Computed values

Within DFT (PBE), CoFePt2Ni4 in Pmmm (+1.6% biaxial strain in the (001) plane, other dimensions held) is found to have a net magnetic moment μ of 1.0 Bohr magnetons per atom.
Within DFT (PBE), orthorhombic niobium vanadium silicide NbV2Si6 in No. 21 is found to have a lattice parameter along the a axis of 4.683 angstrom, a lattice parameter b of 8.038 angstrom, a c-axis length of 6.444 angstrom, a calculated density of 4.974 g/cm³ and an average distance from each atom to its closest neighbor of 2.505 angstrom.
cubic barium bismuth tantalum selenide Ba2BiTaSe6 in No. 225 was studied in DFT (PBE), where its volume per atom equals 31 A^3/atom.
Within DFT (PBE), rhombohedral InAlAsSb in No. 160 (remark: without LO-TO splitting) is found to have an ω_max(Γ) of 333 cm-1.
Fe2Co3Ni3 in P4mm was studied in SCAN, where its DOS within ~0.2 eV of E_F equals 0.641 states/eV per atom, its spin polarization near the Fermi level equals -54.67 % and its highest spin moment of any atom equals 3.049 μ_B.
monoclinic cesium hafnium sulfide Cs2HfS3 in No. 11 (-1.5% [001] uniaxial strain) was studied in DFT (PBEsol), where its d_max from Hf to its first coordination shell equals 2.694 angstrom and its mean ε_trans equals 0.400 %.
orthorhombic yttrium scandium nitride YSc5N6 in No. 47 (+1.6% biaxial strain parallel to (001)) was studied in LAK, where its calculated lowest direct bandgap equals 0.566 eV.
tetragonal barium calcium niobium oxide BaCaNb2O6 in No. 123 was studied in DFT (r2SCAN), where its compression modulus equals 189 GPa.